Simulation summary

Compound  Symmetry  System  Theory  Remark  Result
monoclinic ZrO2  P21/c  Ti on Zr's site next to a vacancy of O, charge 0, spin 1, on the O site with 3 Zr at a mean 2.09 Å, about C1 symmetry, nucleus: O with 4 Zr at 2.13 to 2.36 Å, 4.38 Å from the atom with the most spin  PBEsol on HSE06 geometries  -  isotropic ¹⁷O hyperfine coupling a -1.67 MHz; axial ¹⁷O hyperfine coupling b (A∥ = a + 2b) -1.41 MHz; quadrupole coupling eQVzz/h of ¹⁷O -0.80 MHz; net spin on the atom (in its Voronoi cell) 0.049 electrons
aqueous [VO2(C2H5NO2)2(H2O)]⁺  -  trigonal bipyramidal, singlet, ligand bound by 2 carboxyl O, protonated at amine N ×2; ligand, in any protonation state: glycinate  ωB97M-V/SMD//B3LYP-D4 with no outer waters  -  lowest Wiberg bond order from V to the ligand's carboxyl O 0.40; highest Wiberg bond order from V to the ligand's carboxyl O 0.44; lowest Wiberg bond order from V to oxo 1.85; highest Wiberg bond order from V to oxo 1.86; Wiberg bond order from V to water 0.30
Si (elemental silicon)  -  Bi–C defect pair (Bi$_{Si}$–C$_{Si}$), charge 0, spin 1/2, about C3v symmetry, nucleus: C with 3 Si at 1.93 Å and 1 Bi at 2.60 Å, part of the defect and with the most spin  HSE06  -  isotropic ¹³C hyperfine coupling a 122 MHz; axial ¹³C hyperfine coupling b (A∥ = a + 2b) 27.5 MHz; net spin on the atom (in its Voronoi cell) 0.312 electrons; net s spin on the atom (in its PAW sphere) 0.022 electrons; net p spin on the atom (in its PAW sphere) 0.160 electrons
O$_2$ adsorbate on fluorinated MgO(111), σ(bridging F) = 13.1 nm⁻²  -  non-dissociative adsorption, θ = 1.09 nm⁻²  RPBE-D3//r2SCAN+rVV10  not checked against measurements  adsorption energy (negative if bound) -0.09 eV
pristine GaN(10$\bar{1}$0)  -  ordered monolayer of the amine C6H7N (R-NH2 → RNH2*, R = phenyl), 4.06 molecules/nm², 2 per cell  rev-vdW-DF2  this kind of calculation missed its lab check; such changes were mostly too negative; protons moved, so the layer isn't quite the equation's product  change in work function on coating (the step in the vacuum level, with no band bending) -0.77 eV
AlN (aluminium nitride)  -  P on the N site, net spin moment: 1 μB for charge +3, 0 μB for charge +2  r²SCAN  the same atoms are lower as another defect; one charge would lose its carrier to a band; this method missed its lab check  transition level above valence band (+3/+2) -0.16 eV; transition level below conduction band (+3/+2) 5.07 eV
gaseous InH3  -  -  ωB97X-D3(BJ)  -  dipole moment 0.00 D
[VF$_5$(H$_2$O)]/[VF$_5$(H$_2$O)]⁻ redox pair in water  -  -  PBE0-D3(BJ)/SMD//B3LYP-D4 with no outer waters and a literature proton hydration energy  the same calculation in ωB97M-V/SMD missed its lab check; the method's mean absolute error on like measurements is 0.38 V  standard reduction potential vs SHE 2.20 V
the reaction (CH3)3CNH2* → (CH3)3CNH* + H* on Mo(110) precovered with 3.6 PF3 per nm²  -  1.12 nm² cell  harmonic transition-state theory on rev-vdW-DF2  this method missed its lab check on clean surfaces' barriers; any barrier to entering the layer is left out; may be too fast, as any rise to the separated fragments isn't counted  log10 of the reaction probability per collision from the gas (300 °C, if the layer doesn't block it) 0.0
NiCp(NO) adsorbed on Al-terminated NiAl(100)  -  -  r2SCAN+rVV10//rev-vdW-DF2  the same calculation in rev-vdW-DF2 missed its lab check on binding energies; an adsorbate's ring lies on the surface, and has nearly left its metal  harmonic free energy of adsorption at 10 Pa (200 °C) -2.89 eV; harmonic free energy of adsorption at 10 Pa (300 °C) -2.60 eV; harmonic free energy of adsorption at 10 Pa (400 °C) -2.31 eV
gaseous SnMe3Br  -  name: bromotrimethyltin  binary-encounter-Bethe (BEB) theory on G0W0 levels//ωB97X-D3(BJ)  not checked against measurements  total electron-impact ionization cross section at 10 eV 0.0165 Å²; total electron-impact ionization cross section at 12 eV 1.05 Å²; total electron-impact ionization cross section at 15 eV 3.34 Å²; total electron-impact ionization cross section at 20 eV 7.95 Å²; total electron-impact ionization cross section at 30 eV 13.8 Å²; total electron-impact ionization cross section at 50 eV 17.9 Å²
a-In–Ga–Zn–O with cation ratio In:Ga:Zn = 2:3:1  -  O atom (bonded to 3 Ga; 3.69 Å from the defect) at interstitial H (charge +1; as a hydroxyl; nearest metals Ga at 2.3 Å, Ga at 2.5 Å, Ga at 2.5 Å, Ga at 2.9 Å and Zn at 3.0 Å)  LAK on r2SCAN geometries  such values missed their lab check; a learned potential made the glass; includes a lasting rearrangement of the glass  quadrupole coupling C_Q of ¹⁷O 5.19 MHz